Calculated properties

hybrid DFT (HSE06) predicts that substitutional C at the S site in a freestanding 2H-WS2 monolayer under a compressive biaxial strain of 2% (remark: such sites, shapes and spins missed their lab check) has a net spin moment (charge -2) of 0.0 μB, a distance from the C atom to its nearest neighbour, W (charge -2) of 2.01 Å and a Bader charge of the C atom (charge -2) of -1.18 e.

rev-vdW-DF2 predicts that a bilayer of WSiGeN4 (N-Si-N-W-N-Ge-N from the bottom) on MoSi2N4 in AbBcBbA BaAcAaB stacking (sites lettered from the bottom, anions in capitals, strained to a common lattice) (remark: not checked against measurements) has a valence band maximum relative to the vacuum above of -5.836 eV and a conduction band minimum relative to the vacuum above of -4.495 eV.

TASK predicts that an Al vacancy near the interface of pseudomorphic Al0.5Ga0.5N on GaN(0001) (6.0-Å depth in Al0.5Ga0.5N relative to interface 2, where Al0.5Ga0.5N meets the (000-1) N-face of GaN, 4 bonds to N) (remark: one site in one model; the defect moves or rebonds away from this site; not converged with the cell's size; the same calculation in HSE06 missed its lab check) has an effective correlation energy U (charge +3) of 1.08 eV.

PBE0-D3(BJ)/SMD//B3LYP-D4 predicts that Ge–Si bond cleavage in GeH(SiH3)2-SiH3 (a cluster model of SiGe) by NH2O⁻ in aqueous solution (with 3 extra explicit water molecules and 1 M etchant, via a direct route with no adduct, other than the lowest route identified) (remark: this method missed its lab check; ωB97M-V's barriers for Ge and SiGe are far above those from measured etch rates) has a Gibbs energy barrier at 25 °C (largest rise from the reactants or any minimum reached first) of 143.6 kJ/mol.

RPBE//rev-vdW-DF2 gives Si3H8 on Co/Si-terminated CoSi(100) with 8.5 preadsorbed Cl atoms/nm² (lateral cell area: 1.17 nm²) (remark: the same calculation in rev-vdW-DF2 missed its lab check on clean surfaces; the surface itself rearranges; it may split as it lands; an adsorbate has partly split; an adsorbed state may be short-lived; it binds differently on the clean surface) a change in adsorption energy from the clean surface (positive if weaker) of 2.33 eV.

ωB97M-V/C-PCM//B3LYP-D4 predicts that the aqueous oxidation of the Ge-Si bond of Ge(SiH3)3-SiH3 (a cluster model of SiGe) by H2O2 with F⁻ (3 further explicit waters, etchant at 1 mol/L, its parts already together, multistep oxidation) (remark: this method missed its lab check; ωB97M-V's barriers for Ge and SiGe are far above those from measured etch rates) has a Gibbs energy barrier at 25 °C (largest rise from the reactants or any minimum reached first) of 85.5 kJ/mol and a log10 of the Eyring rate per bond in s⁻¹ (25 °C, 1 mol/L of preassociated etchant) of -2.2.

rev-vdW-DF2 gives the band of the O-H stretch of hydrogen-bonded OH bonded to Si and Ta (one mode per cell) at the reacting site before the step Ta-O-H* + HfCl4 → Ta-O-HfCl3* + HCl (earlier: TaCl5 binds at O-H and loses Cl as HCl, then H2O replaces the grafted group's Cl with OH, releasing HCl (four times)) on Q³ α-cristobalite SiO2(101) surface (4.9 SiOH nm⁻²) (A_cell = 1.6 nm²) a mean length of the stretching bonds of 0.981 Å.

harmonic transition-state theory on RPBE//rev-vdW-DF2 predicts that the reaction Al(N(CH3)2)2(Cp)* → Al(N(CH3)2)(Cp)* + N(CH3)2* on Al/Cu-terminated η2-CuAl(001) (axes b < c < a) (remark: an adsorbate's ring lies on the surface, and has nearly left its metal) has a log10 of the forward rate constant in s⁻¹ (200 °C) of 11.7, a log10 of the forward rate constant in s⁻¹ (300 °C) of 12.4 and a log10 of the forward rate constant in s⁻¹ (400 °C) of 12.8.